First-principles data

According to RPBE ΔSCF on r2SCAN+rVV10 geometries, a surface Ni atom (bonded to 4 Si, and to C of the adsorbate; 0.3 Å above the adsorbate-free surface's top heavy atom) beside reacted Cr(CO)6 (split into C5CrO5 (on Ni and Si) and CO (on Ni)) on pristine NiSi(010) in the Pnma setting with b as the smallest lattice parameter (surface coverage 0.89 nm⁻²) (remark: its lab check passed, but had no case like this; the thin slab distorts; the surface is metastable, as it has a lower form; other products may be lower) has a Ni 2p3/2 CLS relative to the substrate component of -0.39 eV. At the ωB97M-V/SMD//B3LYP-D4 level, aqueous-phase Si–O bond scission in the SiO2 model cluster SiF3-OSi(OH)3 by H2O with the assistance of H2PO4⁻ (extra explicit waters: 3, etchant: 1 M, mechanism: associative) (remark: this method missed its lab check) shows a ΔE_elec of TS4 (Si–O cleavage) vs. separated reactants of -47.6 kJ mol⁻¹ and an E_el(product complex) − E_el(separated reactants) of -69.8 kJ mol⁻¹. At the ωB97M-V//ωB97X-D3(BJ) level, the gas-phase dissociation Si(vinyl)3 → Si(vinyl)2 + C2H3 (remark: not checked against measurements) shows a BDE(0 K) of 2.85 eV. According to DD-RSH-CAM + a hydrogenic model with r2SCAN's band mass, sodium on the lead site in tetragonal perovskite PbTiO3 (remark: this method missed its lab check) has a trap level E_t − E_v (0/-) of 0.00 eV and a trap depth E_c − E_t (0/-) of 3.88 eV. According to r2SCAN meta-GGA, an O atom (neighbours In at 2.19 Å (which has 6 O), In at 2.25 Å (6 O), In at 2.32 Å (5 O), In at 2.35 Å (5 O); 2.6 Å from the defect) at an O vacancy (charge +1; the missing O was bonded to 3 In; nearest metals In at 1.8 Å, In at 2.3 Å, In at 2.7 Å, In at 3.8 Å and In at 3.9 Å) in amorphous mixed oxide of indium, gallium and zinc in the atomic proportions 4:1:1 (remark: not checked against measurements; a learned potential made the glass; it may ionize in a larger cell; this form is never the stable one in HSE06) has a ¹⁷O isotropic hyperfine coupling constant of -90.0 MHz, a smallest-magnitude principal value of the ¹⁷O hyperfine tensor of -79.0 MHz, an intermediate-magnitude principal value of the ¹⁷O hyperfine tensor of -79.0 MHz and a ¹⁷O HFC tensor principal value of greatest magnitude of -112 MHz. At the DD-PBE0 level, O_i in amorphous InGaZnO4 generated with a cooling rate of 3 K/ps (mean across sites) (remark: a learned potential made the glass; not checked against measurements, and a related check on crystals missed) shows a trap depth E_c − E_t (0/2-) of 1.35 eV and a trap level E_t − E_v (0/2-) of 2.19 eV. According to PBEsol + transition-state theory with r2SCAN vibrations, Al vacancy in OsAl (Pm-3m) (remark: the same calculation in r2SCAN missed its lab check on diffusion in compounds; its lowest form is Os vacancy plus Os on Al's site) has a base-10 logarithm of the defect diffusivity in cm²/s at 300 °C of -29.1. According to binary-encounter-Bethe (BEB) theory on Hartree-Fock orbitals with an ωB97M-V threshold, gaseous BH2(NH2) (name: aminoborane) (remark: not checked against measurements) has a ⟨σ_ion v⟩ for Maxwellian electrons at kT_e = 2 eV of 7.4e-17 m³/s, a ⟨σ_ion v⟩ for Maxwellian electrons at kT_e = 3 eV of 7.5e-16 m³/s, a ⟨σ_ion v⟩ for Maxwellian electrons at kT_e = 5 eV of 5.7e-15 m³/s and a ⟨σ_ion v⟩ for Maxwellian electrons at kT_e = 10 eV of 3.3e-14 m³/s. At the HSE06 (relaxed in HSE06) level, H_i in a-In-Ga-Zn-O (In:Ga:Zn = 4:2:3) (N = 168 atoms, sample 1) (remark: a learned potential made the glass; the activation energy is too high, to judge by measurements) shows a long-range migration enthalpy E_m from the ground-state site, q = +1 of 1.60 eV. According to r2SCAN ΔSCF on r2SCAN+rVV10 geometries, a C atom (in C9H17HfN2O3; bonded to H, 2 C and Hf; C-C 1.38 to 1.42 Å, C-Hf 2.52 Å) of the adsorbed product of the step O-Hf(C5H5)(NMe2)2* + O3 → O-Hf(NMe2)2(C5H5O3)* (earlier: HfCp(NMe2)3 binds at O-H and loses NMe2 as HNMe2) on hydroxylated monoclinic HfO2(-111) surface (2.3 terminal OH/nm², 2.3 bridging OH/nm²) (surface coverage 0.76 nm⁻²) (remark: its lab check passed, but had no case like this; the product may have lower forms) has a C 1s core ionization energy (relative to the vacuum level of the surface with no adsorbate, calibrated using one experimental peak) of 290.03 eV. At the transition-state theory on r2SCAN+rVV10 level, the reaction HfCl4 → HfCl3* + Cl* at a full inhibitor layer of trimethoxy(phenyl)silane (bound by SiPh(OMe)3 → SiC9H13O3* + ½ H2; 1.3 per nm²), less one molecule per cell, on clean (110) surface of tungsten (1.48 nm² slab cell, gas phase at 10 Pa) (remark: not checked against measurements; the product can fall back, so it assumes a further step that takes 1 s; with estimated vibrations) shows a log10 of net reaction events per site per second at 150 °C, disregarding competing reactions of 0.8, a log10 of net reaction events per site per second at 250 °C, disregarding competing reactions of 0.7 and a log10 of net reaction events per site per second at 350 °C, disregarding competing reactions of 0.7. According to LDA on r2SCAN+rVV10 geometries, a free-standing (011) film of 12 cation layers cut from polar orthorhombic (Pca21) Hf0.5Zr0.5O2 (polar axis c, Hf and Zr in alternate planes, with 1 × (F⁻ added on the positive face and O replaced by F on the negative face) per 37 Å² cell) (remark: not checked against measurements; rough, as the bare film leaves this phase) has a reaction energy per pair of surface charges added to the bare film, consuming HF and releasing H2O (negative = favorable) of -2.696 eV. According to r2SCAN meta-GGA, O vacancy near the amorphous Al2O3/amorphous In3GaZn2O8 interface (1.1 Å deep in a-In3GaZn2O8 from interface 1, bonded to 1 Ga, 1 In and 1 Zn, for E_F at the valence band edge of a-In3GaZn2O8 and O2 molecules as the reservoir) (remark: one site in one model; includes a wider rearrangement of the stack; not converged with the cell's size; not checked against measurements) has a formation energy, charge state 0 of 3.74 eV. According to RPBE//rev-vdW-DF2, Al(C2H5)3F(ads) → Al(C2H5)2F(ads) + C2H5(ads) on mixed-terminated (Al/Rh) RhAl(110) (remark: a bond is so stretched that an adsorbate may be little more than its pieces) has an activation energy from the adsorbed reactant of 0.04 eV. At the HSE06 hybrid DFT level, an O vacancy near the interface of amorphous HfO2 on amorphous SiO2 (2.7 Å into the amorphous HfO2 from interface 1, total charge 0, reaction: the O vacancy + H2 → 2 H on its cations) (remark: one path at one site in one model; an end point may not be fully relaxed; not checked against measurements) shows an E_IS − E(site⁰) − E(H2, gas) of 1.44 eV. At the RPBE ΔSCF on r2SCAN+rVV10 geometries level, a surface Rh atom (bonded to 9 Rh, and to O of the adsorbate; 0.1 Å above the adsorbate-free surface's top heavy atom) beside intact adsorbed SO2 on pristine rhodium (111) substrate (surface coverage 1.01 nm⁻²) shows an E_B(Rh 3d5/2) (E_F = 0, calibrated to one experimental line) of 307.05 eV and a Rh 3d5/2 CLS relative to the substrate component of -0.17 eV. At the PBE0-D3(BJ)//ωB97X-D3(BJ) level, the H2O⁺ + Ni(CO)3 + 2e⁻ fragmentation channel of gas-phase Ni(CO)3(OH2) under electron impact (remark: not checked against measurements) shows a 0 K thermochemical threshold energy of 12.60 eV. According to r2SCAN meta-GGA, a chlorine interstitial in PtAl2 (Fm-3m) (preferred site, Cl with 3 Pt and 4 Al as neighbors, host Al displaced from regular lattice positions) has a lowest of the three local vibrational mode energies of Cl (host atoms fixed) of 12 meV, a second-lowest of the three local vibrational mode energies of Cl (host atoms fixed) of 13 meV and a highest vibrational mode energy ħω of Cl (host atoms fixed) of 33 meV. According to r2SCAN+rVV10, In-site Ga in free-standing InSe single layer (remark: a lower bound, as the guest's own compounds aren't counted; not checked against measurements) has a neutral-state formation energy at In-rich chemical potentials, with solid gallium as the Ga source of 0.03 eV and a neutral-state formation energy at Se-rich chemical potentials, with solid gallium as the Ga source of -1.17 eV. At the RPBE level, Fe impurity at the Σ9 (114)[1-10] symmetric tilt grain boundary in body-centered cubic Mo (1 solute atom per 0.84 nm²) (remark: the same calculation in r2SCAN missed its lab check) shows a minimum segregation energy over all sites, relative to a substitutional site in bulk Mo (negative if bound) of -0.92 eV. According to ωB97X-D3(BJ), gaseous InCl(OH2)⁺ (doublet, cation of: aquachloroindium) has a Hirshfeld charge on In of 0.83 e, a Hirshfeld charge on Cl of -0.11 e, a Hirshfeld charge on the aqua ligand of 0.28 e, an integrated spin density on the In atom (Hirshfeld partitioning) of 0.73, an integrated spin density on the Cl atom (Hirshfeld partitioning) of 0.22 and a Hirshfeld spin population on the aqua ligand of 0.05. According to rev-vdW-DF2, NiI adsorbed on Al/Ni-terminated NiAl(110) (remark: this method missed its lab check) has an energy of formation from Ni(s), HI(g) and H2(g) of -0.82 eV. According to r2SCAN+rVV10, Sn adatom on free-standing monolayer SnO (remark: a further charge may be stable) has a most stable charge state for E_F at midgap of 0.00 e. At the CCSD(T)//ωB97X-D3(BJ) level, the gas-phase dissociation Si(iPr)F3 → SiF3 + iPr (remark: not checked against measurements) shows a BDE(0 K) of 4.05 eV. According to HISS, indium on the gallium site neighboring a nitrogen vacancy in hexagonal GaN (total magnetic moment 1 μB for q = +2 and 0 μB for q = +1) (remark: such barriers missed their lab check, and real ones can be far lower) has an E_b (Marcus), electron capture, q = +2 of 2.14 eV, a classical activation energy for hole capture at charge +1, from the CC diagram of 0.03 eV and a Marcus barrier height for hole trapping at the defect with charge +1 of 0.04 eV. According to LAK on r2SCAN geometries, Si:Bi (Fd-3m, [Bi] = 3.9×10²⁰ cm⁻³, 0.781% of Si sites) (periodic dopants in charge state q = 0, undoped lattice parameters from r2SCAN, w/o SOC) (remark: not checked against measurements) has a Fermi level relative to the conduction band minimum of the undoped host at the same electron concentration with a jellium background of 0.158 eV. At the ωB97M-V//ωB97X-D3(BJ) level, the gas-phase ion-pair formation e⁻ + n-C5H12 → CH3CHCH2CH2CH3⁺ + H⁻ + e⁻ (parent molecule: pentane) (remark: not checked against measurements) shows a 0 K thermochemical threshold energy of 10.36 eV. According to B2GP-PLYP-D3(BJ)//ωB97X-D3(BJ), gaseous InH3(OMe2) (name: (dimethyl ether)trihydridoindium) (remark: not checked against measurements) has an IP_vert of 9.61 eV, an adiabatic electron affinity (optimised anion fragmented but still loosely held together) of 0.05 eV and an anion vertical detachment energy (anion consists of loosely bound fragments) of 1.31 eV. At the r2SCAN meta-GGA level, interstitial H in Si2N2O (Cmc21) (net spin 0 μB at charge +1 and 1 μB at charge 0) (remark: one charge is never the lowest (negative U)) shows a ΔQ (+1/0) of 2.05 amu^½ Å and a maximum atomic displacement between charge states +1 and 0 of 1.31 Å. At the PBE0-D3(BJ)/SMD//B3LYP-D4 level, the reaction of SiH2(CH3)(SiH2OH) with HF in water to give SiH3(CH3) and SiH2F(OH) (1 M undissociated species in pure water, implicit solvent only) (remark: checked against only a few measurements; the continuum hydrates HF too weakly) shows a Gibbs free energy of reaction at 25 °C of -133.1 kJ mol⁻¹. According to binary-encounter-Bethe (BEB) theory on Hartree-Fock orbitals with an ωB97M-V threshold, gaseous B(SiH3)2 (name: bis(silyl)boron) (remark: not checked against measurements) has a total electron impact ionisation cross-section at 50 eV of 11.0 Å², a total electron impact ionisation cross-section at 70 eV of 11.0 Å², a total electron impact ionisation cross-section at 100 eV of 10.2 Å², a total electron impact ionisation cross-section at 200 eV of 7.47 Å², a total electron impact ionisation cross-section at 500 eV of 4.12 Å² and a total electron impact ionisation cross-section at 1000 eV of 2.44 Å². At the r2SCAN+rVV10 level, the etch step *IrF + *F → IrF2(g) (the Ir is an adatom, and takes F from the terrace) on Ir(111) with 3.9 F per nm² on its terrace (1.02 nm² cell) (remark: not checked against measurements) shows a reaction energy to the adsorbed product in its lowest form found of 0.52 eV.